Computed values

When CaIn2Te2S2 (C2) is calculated with DFT-r2SCAN (remark: doubtful: the cell and its end members may not have kept one structure), the energy of mixing from CaIn2Te4 and CaIn2S4 in the I422 structure is 36.18 meV/atom.